Within HISS+SOC, Pt2B [P6_3/mmc, #194] (under biaxial strain of +2.25% in the (0001) plane) is found to have a calculated bandgap of 0.0 eV.
Within LDA, CdAlInGeSbAs3 [P1] is found to have a bulk modulus B0 of 61 GPa.
CoNi3Ga4Ge4 [I-42m, #121] (uniaxial [110] strain of -1.2%) was studied in HSE06, where its calculated bandgap equals 0.0 eV.
Within r²SCAN+D3(BJ), Cs2Na2HfTe4 [C222, #21] (remark: doubtful) is found to have an electron effective mass m* of 1.39 m0.
calcium zinc oxysulfide [P6_3mc, #186] (uniaxial [11-20] strain of +1.5%) was studied in r2SCAN, where its low-frequency dielectric constant equals 10.
Pb2CdS2Se [P-3m1, #164] (P = 3 GPa) was studied in r2SCAN, where its atomic volume equals 24 Å^3/atom.
Within PBEsol, La2AsSe [P4/mmm, #123] is found to have a ρ × λ (directional average) of 20.37 10⁻¹⁶ Ω m², a ρλ perpendicular to the c-axis of 20.55 10⁻¹⁶ Ω m², a bulk resistivity × MFP, c direction of 20.02 10⁻¹⁶ Ω m², a Poisson's ratio (Hill) of 0.268, a longitudinal sound velocity vl (polycrystalline) of 4.510 km s⁻¹ and a transverse sound velocity vt of the polycrystalline aggregate of 2.538 km s⁻¹.
HfSn2O6 [P-31m, #162] was studied in r²SCANh, where its calculated bandgap equals 4.6 eV.
Within PBEsol, ordered Ba0.5Sr0.5WO4 [I-4m2, #119] is found to have a lowest q = 0 optical phonon frequency ν_opt (minus sign if imaginary) of 52.71 cm-1.
Zn3SnS4 [P4/mmm, #123] was studied in HSE06, where its calculated bandgap equals 0.0 eV.
BeZnSe2 [P-4m2, #115] (uniaxial [001] strain of -2%) was studied in PBEsol, where its atomic volume equals 19 Å^3/atom.
Within SevenNet-0 (machine-learned potential), Ta2NbRu6Pt3 [C2/m, #12] (P = 6 GPa) (remark: without LO-TO splitting) is found to have a highest-frequency Γ mode without LO–TO splitting of 201 cm-1.
AgGa2Ge [P4/mmm, #123] was studied in r2SCAN (remark: doubtful: it relaxed to a cell whose proportions differ from the given one's by over 8%), where its bulk modulus B0 equals 73 GPa.
HfZrCN [Pmma] was studied in PET-MAD-S 1.6 (machine-learned potential), where its atomic volume equals 12 Å^3/atom.
Within PBEsol, Mg2ScTaO6 [R3, #146] (under biaxial strain of +1.5% in the (0001) plane) is found to have a lowest q = 0 optical phonon frequency ν_opt (minus sign if imaginary) of 187.7 cm-1, a direction-averaged optical dielectric constant of 4.378, a polarization-averaged long-wavelength refractive index of 2.092 and a birefringence n∥ − n⊥ relative to the optic axis of -0.049.
Within LDA, WMn2Si [Fm-3m] is found to have an elastic modulus C44 of 138.9 GPa, a Poisson's ratio (Hill) of 0.302, a longitudinal sound velocity vl (polycrystalline) of 6.615 km s⁻¹, a transverse sound velocity vt of the polycrystalline aggregate of 3.521 km s⁻¹ and an elastic Debye temperature θD of 518.0 K.